Computed values

When an O vacancy holding one H (charge 0; as H on metal; the missing O was bonded to 1 Ga and 2 Zn; nearest metals Zn at 1.8 Å, Zn at 2.1 Å, Zn at 2.7 Å, Ga at 2.7 Å and Zn at 2.8 Å) in amorphous Ga-Zn oxide (Ga:Zn = 1:5) is calculated with HSE06 on r²SCAN geometries (remark: not checked against measurements; a learned potential made the glass; this form is never the stable one in HSE06), the square root of the second central moment of the full EPR spectrum due to In, Ga and H hyperfine interactions is 35.2 mT, the square root of the second central moment of the full EPR spectrum due to In, Ga and H hyperfine interactions without the nucleus contributing most is 1.1 mT and the spin participation ratio (as a fraction of a cell of about 150 atoms) is 0.047.

When B_i diffusion in tungsten mononitride in Pm-3m (under 1 bar each of B2H6 and H2, as if the solution stayed dilute and no compound formed) is calculated with r²SCAN+rVV10 + harmonic transition-state theory on rescaled r²SCAN geometries and vibrations (remark: not checked against measurements; a lower path may have been missed; beyond the dilute limit, so only a formal value), the base-10 logarithm of the permeability in atoms per meter per second at 100 °C is -41.1, the base-10 logarithm of the permeability in atoms per meter per second at 400 °C is -10.2 and the base-10 logarithm of the permeability in atoms per meter per second at 800 °C is 4.2.

When one impact of a neutral 5 eV Cl atom on reconstructed F-terminated a-SiO2 surface (incident along the normal, on a line that passes 0.56 Å from F 1.4 Å below the top and 0.92 Å from Si 2.3 Å below the top, slab at 0 K, depths below the host's highest atom, negative above it) is calculated with r²SCAN molecular dynamics (remark: one trajectory, not a mean; a learned potential made the glass), the distance from the projectile to the nearest atom at 124.2 fs is 2.17 Å, the distance from the projectile to the nearest atom at 166.2 fs is 2.14 Å, the distance from the projectile to the nearest atom at 250.2 fs is 2.15 Å, the distance from the projectile to the nearest atom at 280.2 fs is 2.48 Å, the distance from the projectile to the nearest atom at 304.2 fs is 2.86 Å and the distance from the projectile to the nearest atom at 352.2 fs is 3.50 Å.

When the breakup of surface-bound HCOOH into adsorbed HCO and OH fragments on the (211) face of rhodium already carrying 2.8 CH2CHCH2 per square nanometer (1.07 nm² cell) is calculated with RPBE//rev-vdW-DF2 (remark: not checked against measurements; an adsorbed state may be short-lived), the reaction energy E_rxn, non-interacting separate adsorbates is -0.05 eV.

We ran binary-encounter-Bethe (BEB) theory on G0W0 levels//ωB97X-D3(BJ) on gaseous MnEt(CO)5 (name: pentacarbonyl(ethyl)manganese) (remark: not checked against measurements) and found that its total electron impact ionisation cross-section at 10 eV is 0.404 Å², its total electron impact ionisation cross-section at 12 eV is 1.09 Å², its total electron impact ionisation cross-section at 15 eV is 2.53 Å², its total electron impact ionisation cross-section at 20 eV is 6.94 Å², its total electron impact ionisation cross-section at 30 eV is 14.8 Å² and its total electron impact ionisation cross-section at 50 eV is 22.1 Å².

When substitutional sodium on the zinc site adjacent to the hydrogen interstitial in cubic zinc sulfide (in its lowest form at each charge) is calculated with HSE06 (remark: the pair may not be bound; not checked against measurements), the change in charged-state formation energy at E_F = VBM, q = -2, hydrostatic ΔV/V = -1.5% is 116 meV, the change in charged-state formation energy at E_F = VBM, q = -2, hydrostatic ΔV/V = +1.5% is -121 meV, the E_f(ε) − E_f(0) for charge state q = -2 with E_F at the VBM, biaxial strain ε = -2% in the (001) plane, most favorable orientation is 6 meV, the E_f(ε) − E_f(0) for charge state q = -2 with E_F at the VBM, biaxial strain ε = +2% in the (001) plane, most favorable orientation is -326 meV, the formation enthalpy change of the defect in charge state -2 with uniaxial loading along [110] to -1% strain, preferred orientation, Fermi energy at the valence-band edge is -60 meV and the formation enthalpy change of the defect in charge state -2 with uniaxial loading along [110] to +1% strain, preferred orientation, Fermi energy at the valence-band edge is -93 meV.

When molybdenum interstitial in amorphous TiSi2O6 (charge +1, mean over cells' lowest sites) is calculated with r²SCAN (remark: a learned potential made the glass), the Bader partial charge of molybdenum is 1.69 e and the total spin moment of the cell is 1 Bohr magnetons.

When the cleavage of the SiHF-Si backbond by NH2O⁻ in water on an edge of the H-capped Si10 cage model of Si(100) (3 further explicit waters, etchant at 1 mol/L, associative path) is calculated with PBE0-D3(BJ)/SMD//B3LYP-D4 (remark: this method missed its lab check), the fourth transition-state free energy with respect to infinitely separated reactants (hydrogen transfer, 25 °C) is -3.2 kJ mol⁻¹ and the relative Gibbs energy of the post-reaction complex (25 °C, separated reactants as zero) is -86.6 kJ mol⁻¹.

When a surface Ru atom (bonded to 9 Ru, and to 2 C of the adsorbate; 1.2 Å below the adsorbate-free surface's top heavy atom) beside intact adsorbed CpH on 0.25 ML O(hcp)/Ru(0001)-(2×2) (coverage 0.99 per nm²) is calculated with PBEsol ΔSCF on r²SCAN+rVV10 geometries (remark: its lab check passed, but had no case like this; a bond of the surface opens), the Ru 3d5/2 BE (vs. E_F, one-point calibration to experiment) is 279.85 eV and the ΔE_B(Ru 3d5/2) relative to the substrate line is -0.14 eV.

When an In atom (bonded to 6 O; 3.07 Å from the defect) at interstitial H (charge +1; as a hydroxyl; nearest metals In at 2.5 Å, In at 2.7 Å, In at 2.9 Å, In at 3.0 Å and In at 3.1 Å) in indium gallium oxide (amorphous, 3 In per 1 Ga) is calculated with r²SCAN (remark: not checked against measurements; a learned potential made the glass; without the cell's charged background, about 0.2 eV higher per unit of positive charge; with the core hole its sign may differ), the initial-state contribution to the In 1s binding energy shift from the average over In atoms in the defect-free film is -0.28 eV and the initial-state In 1s core-level binding energy shift relative to the same atom in the defect-free structure is 0.13 eV.

When Rh_i diffusion in TaTiN2 in I41/amd (an ordered alloy) is calculated with optB86b-vdW on r²SCAN geometries (remark: not checked against measurements), the migration barrier E_m (∥ [100]) is 0.82 eV, the migration barrier in all three dimensions is 0.94 eV and the highest saddle-point energy along the Rh diffusion path relative to bulk Rh is 8.68 eV.

We ran CCSD(T)//ωB97X-D3(BJ) on the abstraction IrH(CO)4(g) + NH2(g) → Ir(CO)4(g) + NH3(g) (remark: the same calculation in ωB97M-V missed its lab check on transition metals' reaction enthalpies; strong spin-orbit coupling is left out) and found that its Δ_rH(298 K) is -134.8 kJ mol⁻¹.

We ran HSE06 on r²SCAN geometries on an O atom (bonded to 2 In, 1 Ga and 1 Zn; 3.13 Å from the defect) at an O vacancy holding two H (charge +2; as one H on metal and a hydroxyl; the missing O was bonded to 2 Ga and 1 Zn; nearest metals Ga at 1.8 Å, Zn at 1.9 Å, Ga at 2.8 Å, Ga at 3.2 Å and In at 3.5 Å) in amorphous In-Ga-Zn-O (In:Ga:Zn = 10:1:1) (remark: such values missed their lab check; a learned potential made the glass) and found that its C_Q (e²qQ/h) of ¹⁷O is 3.76 MHz.

When the reaction NH3(g) + CH3* → NH2* + CH4(g) (exchange with a surface group; the molecule's H atom bonds to the surface group's C atom, and the rest of the molecule stays on the surface) at a surface Ga atom on −1.5% in-plane-strained GaN(0001) surface covered with H apart from the reacting site (H on three top atoms in four, a neighbouring Ga bears H, 1.02 nm² cell) is calculated with r²SCAN+rVV10, the d(H–C) at the TS (bond formed) is 1.26 Å, the d(N–H) at the TS (bond cleaved) is 1.56 Å, the d(Ga–C) at the TS (bond cleaved) is 2.25 Å and the lower-bound estimate of the transition structure's imaginary frequency is 788 cm-1.

When the gas-phase protolysis ReCl5 + CH3CH(CH3)OH → Re(CH3CH(CH3)O)Cl4 + HCl is calculated with ωB97M-V//ωB97X-D3(BJ), the Eckart κ(T) for the highest transition state at T = 100 °C is 1, the Eckart κ(T) for the highest transition state at T = 200 °C is 1, the Eckart κ(T) for the highest transition state at T = 300 °C is 1 and the Eckart κ(T) for the highest transition state at T = 400 °C is 1.

We ran r²SCAN+rVV10//rev-vdW-DF2 on the reaction Ir(CH2CHCHCH2)(Cp)* → Ir(cyclo[CCHCHCHCH])(CH2CHCHCH2)* + H* on Ir(111) precovered with 5.6 NH per nm² (1.61 nm² cell) (remark: the same calculation in rev-vdW-DF2 missed its lab check on clean surfaces' barriers; the layer has a lower arrangement that the search missed; counts from the reactant's rearranged layer; the top may be too high, as its layer is in a higher form than the reactant's; the search may have missed a lower arrangement of the layer; any barrier to entering the layer is left out) and found that its transition-state energy referenced to the vapor-phase reactant is -0.57 eV.

When a C atom (bonded to 3 H and In; one of 3 alike) of intact adsorbed InMe3 on TiO2(001) (anatase, hydroxylated, terminal OH at 4.7 nm⁻²) (coverage 0.78 per nm²) is calculated with r²SCAN ΔSCF on r²SCAN+rVV10 geometries (remark: its lab check passed, but had no case like this; the real surface's full reconstruction is left out), the C 1s binding energy (referenced to the vacuum level of the adsorbate-free surface, calibrated to one measured line) is 288.50 eV.

When CHC* on Si-terminated NbSi2(10-12) precovered with 11.7 Si*/nm² (1.53 nm² cell) is calculated with r²SCAN+rVV10//rev-vdW-DF2 (remark: the same calculation in rev-vdW-DF2 missed its lab check on clean surfaces; the surface itself rearranges; the layer has a lower arrangement that the search missed), the energy of formation from CH4(g) and H2(g) is 3.21 eV and the change in adsorption energy relative to the clean surface (positive = weaker binding) is 0.83 eV.

When octafluorocyclobutane adsorbed on bare hexagonal La2O3(0001) (coverage 0.83 per nm², intact) is calculated with RPBE-D3//r²SCAN+rVV10 (remark: not checked against measurements), the adsorbate binding energy E_b (more negative = stronger binding) is -0.26 eV.

When manganese diffusion via vacancies in tantalum nitride in P-6m2 (on N's site, paired with a vacancy of N) is calculated with r²SCAN (remark: not checked against measurements; activation energies built on it missed their lab check), the migration energy in the (001) plane is 4.22 eV and the energy of the highest solute–vacancy exchange transition state above the lowest-energy solute–vacancy pair is 2.87 eV.

We ran r²SCAN on a carbon antisite on the silicon site adjacent to the hydrogen interstitial in 3C-silicon carbide in F-43m (3C polytype, charge 0, C3v symmetry, atom: the defect's C, with 3 C and 1 H as neighbours) and found that its Einstein wavenumber ν̃_E in the stiffest direction with the remaining atoms held fixed is 766 cm-1, its second-highest vibrational wavenumber from the single-atom partial Hessian (all other atoms frozen) is 764 cm-1 and its Einstein-oscillator wavenumber ν̃_E for one atom vibrating along its axis of smallest force constant in an otherwise rigid lattice is 503 cm-1.

When Cl interstitial at the perfect screw dislocation in silicon in Fd-3m (Burgers vector 1/2⟨110⟩, line along ⟨110⟩, core structure: glide set, reconstructed with a double period, one defect per 15.4 Å of line) is calculated with r²SCAN, the d_NN(Cl) at the dislocation core, q = +1 is 2.26 Å, the Löwdin charge on Cl at the dislocation core in charge state +1 is -0.06 e, the distance r from the core center, most stable site, charge state +1 is 0.0 Å and the excess Voronoi cell volume in the defect-free core at its preferred segregation site (charge state +1) is 4.7 %.

We ran HSE06 ΔSCF on r²SCAN geometries on a Ga atom (neighbours O at 1.82, 1.83 and 1.84 Å; H at 1.64 Å; nearest metal In at 2.97 Å; 1.64 Å from the defect) at an O vacancy holding one H (charge -1; as H on metal; the missing O was bonded to 1 In and 3 Ga; nearest metals In at 1.5 Å, Ga at 1.7 Å, Ga at 2.1 Å, Ga at 2.7 Å and Ga at 3.0 Å) in amorphous In-Ga oxide (In:Ga = 1:1) (remark: not checked against measurements; a learned potential made the glass; metals trap two of the electrons, and in HSE06 such forms are almost never as stable as charge +1; includes a lasting rearrangement of the glass; without the cell's charged background, about 0.2 eV higher per unit of positive charge) and found that its Ga 2p binding energy relative to the average for gallium in the defect-free film is -0.17 eV.

When N migration by the interstitial mechanism in Re in P63/mmc is calculated with PBEsol on rescaled r²SCAN geometries (remark: the same calculation in r2SCAN missed its lab check on diffusivities), the 3D migration energy barrier E_m without zero-point correction is 2.03 eV and the migration energy E_m for three-dimensional diffusion including r2SCAN ZPE is 2.01 eV.

When a surface Hf atom (bonded to 5 O, and to O of the adsorbate; 2.0 Å below the adsorbate-free surface's top heavy atom) beside intact adsorbed EtOH on pristine surface of amorphous HfO2 (coverage 0.84 per nm²) is calculated with r²SCAN ΔSCF on r²SCAN+rVV10 geometries (remark: its lab check passed, but had no case like this; one small patch, and a learned potential made the glass; at best metastable, as a reacted form is lower; less sure for a transition metal in a compound), the ΔE_B(Hf 4f7/2) relative to the substrate line is 0.12 eV, the Hf 4f7/2 core-level shift excluding final-state screening, relative to the same line of the substrate is 0.05 eV and the final-state relaxation term in BE(Hf 4f7/2) − BE(substrate Hf 4f7/2) is 0.07 eV.

We ran ωB97M-V//r²SCAN+rVV10 on the ligand transfer F* + CF3COOH → CF3COO* + HF, which hands CF3COO to a top Zn atom (originally bonded to 4 F and 1 O) on fluorinated w-ZnO(10-10) (11.9 F/nm²) (1.34 nm² cell) (remark: r2SCAN+rVV10 missed its lab check on barriers; a lower path may exist; the barrier may be largely the molecule's release from another site; the product has a lower form; the saddle may be that of another motion; the surface is metastable, as it has a lower form) and found that its overall activation barrier including product desorption (maximum energy increase from any state to a subsequent one) is 0.93 eV.

We ran harmonic transition-state theory on optB88-vdW//rev-vdW-DF2 on the reaction Hf(NH2)Br3* → Hf(HBr)(NH)Br2* on Hf/N-terminated HfN(100) (remark: the same calculation in rev-vdW-DF2 missed its lab check on barriers) and found that its 200 °C forward rate constant, log10(k/s⁻¹) is -16.7, its 300 °C forward rate constant, log10(k/s⁻¹) is -11.2, its 400 °C forward rate constant, log10(k/s⁻¹) is -7.3 and its log10 of the reverse rate constant in s⁻¹ at 300 °C is 11.0.

We ran DD-PBE0 on HSE06 geometries on substitutional fluorine on the oxygen site adjacent to a vacancy on the oxygen sublattice in theta-alumina (charge 0, spin 1/2, on the O site with 3 Al at a mean 1.83 Å and the O site with 3 Al at a mean 1.79 Å, about C1 symmetry, nucleus: Al with 5 O at 1.88 to 2.04 Å, 2.84 Å from the atom with the most spin) and found that its ²⁷Al nuclear quadrupole coupling constant (NQCC) is -5.20 MHz and its integrated spin magnetization in the atom's Voronoi volume is 0.248 electrons.

When the (010) 180° DW in polar Pca21-phase Zr0.875Ce0.125O2 (with the tetragonal pattern kept and the polar layers in register, one random arrangement of 216 sites) is calculated with HSE06 on r²SCAN+rVV10 geometries (remark: not checked against measurements; the walls aren't all flat), the domain wall formation energy (DWE) is 178 mJ/m².

We ran optB88-vdW//rev-vdW-DF2 on SiCl2* on Si-terminated Mo3Si(110) precovered with 14.8 Si*/nm² (1.35 nm² cell) (remark: the same calculation in rev-vdW-DF2 missed its lab check on clean surfaces; an adsorbed state may be short-lived; the layer has a lower arrangement that the search missed) and found that its adsorption energy ΔE_ads (exothermic negative) is -1.85 eV and its change in adsorption energy relative to the clean surface (positive = weaker binding) is 0.48 eV.

When Zn-Hf co-doped wurtzite Al0.75Sc0.25N with 8.33% Zn and 8.33% Hf on the cation sites (stress-free, one quasi-random Al28Sc12Hf4Zn4N48 cell, lowest unconstrained path found for polarization reversal in 48 formula units) is calculated with HSE06 on r²SCAN+rVV10 geometries, the computed VBM–CBM gap (at the transition state) is 3.27 eV.

When hafnium diffusion via vacancies in zirconium in P63/mmc (on Zr's site, paired with a vacancy of Zr) is calculated with optB86b-vdW on r²SCAN geometries (remark: the same calculation in r2SCAN missed its lab check on differences between solutes), the activation energy of diffusion with equilibrium vacancies is 2.91 eV and the E_a for diffusion at constant c_v is 0.74 eV.